* methylated amorphous SiO2 (a model of SiOCH), with 2.8 Si-CH3 and 1.4 OH per nm², inhibitor layer of FC6H4NH2 (bound by FC6H4NH2 → C6H5NF* + H*, opening a bond of the surface), 1.45 nm² cell: r2SCAN+rVV10 (remark: this method missed its lab check on layers' densities and losses; one patch of a glass that a learned potential made; the slab may have a lower form; this layer may not form) saturated surface coverage, with filling stopped when sites run out or the energy gain per further molecule is more than 0.7 eV below that of the first 3.4 molecules per nm²
* non-crystalline Al$_{2}$O$_{3}$ with 7.2 surface OH groups per square nanometer, inhibitor layer of 1,3-dimethylimidazol-2-ylidene (bound by IMe → IMe*), A = 1.11 nm² per cell: optB88-vdW//r2SCAN+rVV10 (remark: r2SCAN+rVV10 missed its lab check on layers' densities and losses; one more molecule would fit; one patch of a glass that a learned potential made; the slab has a lower form) saturated surface coverage, with filling stopped when sites run out or the energy gain per further molecule is more than 0.5 eV below that of the first 0.9 molecules per nm²
* Cu(111) (clean surface), inhibitor layer of 1-octanethiol (bound by OctSH → C8H17S* + ½ H2), A = 1.48 nm² per cell: rev-vdW-DF2//r2SCAN+rVV10 (remark: r2SCAN+rVV10 missed its lab check on layers' densities and losses) saturated surface coverage, with filling stopped when sites run out or the energy gain per further molecule is more than 1.4 eV below that of the first 6.1 molecules per nm²
* non-crystalline HfO$_{2}$ with 6.7 surface OH groups per square nanometer, inhibitor layer of 1,2-ethanedithiol (bound by ethanedithiol + OH* → C2H5S2* + H2O), A = 1.19 nm² per cell: HSE06-D3(BJ)//r2SCAN+rVV10 (remark: r2SCAN+rVV10 missed its lab check on layers' densities and losses; one patch of a glass that a learned potential made; the full layer is unfavourable at 200 °C and 100 Pa) saturated surface coverage, with filling stopped when sites run out or the energy gain per further molecule is more than 0.7 eV below that of the first 3.3 molecules per nm²